Simulation summary

DFT-r2SCAN predicts that the (10-10) surface of CaLa2Te3 [P-3m1] (3.9 Å film) has a mean distance to the nearest neighbour of 3.037 Å, a distance between the film's outermost nuclei of 3.551 Å and a shortest distance between two atoms of 2.973 Å.
DFT-r2SCAN gives a neutral vacant Cr site (Va$_{Cr}$) in tetragonal CrPt$_5$As [#123] (28-atom simulation cell) a density of states within about 0.4 eV of the Fermi level of 0.690 states/eV per atom, a spin polarisation near the Fermi level of 46.89 %, a net spin moment of the cell of 9.052 μB and a largest spin moment on one atom of 3.248 μB.
WC predicts that the (100) surface of ScZn2Ga2 [I4/mmm] (7.8 Å film) has a work function of 4.29 eV.
DFT-r2SCAN predicts that neutral interstitial H (H$_{i}$) in hexagonal Ni$_6$InSb [#187] (24-atom simulation cell) has a density of states within about 0.4 eV of the Fermi level of 0.771 states/eV per atom.
DFT-HSE06 predicts that Cd3Ga2HfO8 [Cm] has a lattice constant a of 17.98 Å, a lattice constant b of 3.354 Å and a lattice constant c of 6.009 Å.
DFT-PBEsol gives P substituting for O in Cs2RbOCl [Cmcm] (1 in 6) a net spin moment of the cell of 1 μB and a largest spin moment on one atom of 0.686 μB.
PET-MAD-S 1.6 (machine-learned potential) gives a Ga-on-Sn substitution (Ga$_{Sn}$) in tetragonal SnInO$_4$ [#119] (substitution level 1/5) a substitution energy of 2.03 eV.
DFT-PBEsol predicts that a neutral vacant Ta site (Va$_{Ta}$) (next to 1 Co, 4 Mo and 3 Ru) in rhombohedral Ta$_4$Mo$_2$RuCo [#166] (32-atom simulation cell) has a density of states within about 0.4 eV of the Fermi level of 0.637 states/eV per atom, a spin polarisation near the Fermi level of 6.10 %, a net spin moment of the cell of 0.641 μB and a largest spin moment on one atom of 0.321 μB.
HISS predicts that the (110) surface of cubic Rb$_3$CrH$_6$ [#225] (film thickness 6.2 Å) has a magnetic moment of 0.30 μB per atom.
DFT-r2SCAN gives a neutral Pt-on-Ir antisite (next to 8 Al and 2 Cu) in Ir2PtCuAl8 [P422] (24-atom cell) a density of states within about 0.4 eV of the Fermi level of 0.392 states/eV per atom.
DFT-r2SCAN predicts that monoclinic La$_3$YNi$_4$O$_{10}$ [#6] has a calculated band gap of 1.03 eV.
DFT-HSE06 gives tetragonal La$_2$InSi$_2$ [#127] a density of states within about 0.4 eV of the Fermi level of 0.365 states/eV per atom.
DFT-r2SCAN predicts that the (10-10) surface of hexagonal LaCoZn [#189] (film thickness 12.1 Å) has a work function of 2.84 eV.
evGW0@PBEsol gives rhombohedral K$_2$TlAsCl$_6$ [#146] a calculated widest gap near the Fermi level of 3.754 eV and a calculated gap between filled and empty levels of 3.754 eV.
DFT-HSE06 predicts that a Se-on-N substitution (Se$_{N}$) (next to 1 Al, 4 Sc and 1 Y) in orthorhombic YSc$_2$AlN$_4$ [#65] (substitution level 1/16) has a calculated widest gap near the Fermi level of 1.133 eV and a calculated gap between filled and empty levels of 0.000 eV.
DFT-PBEsol predicts that orthorhombic BaAg$_5$Ga$_2$ [#71] has a lowest optical phonon at the zone centre (negative if imaginary) of 30.71 cm⁻¹.